We ran r2SCAN on the (11-20) surface plane of Sc2SiSe (space group R-3m) (7.6 Å slab) and found that its surface energy per unit area is 1.33 J m-2.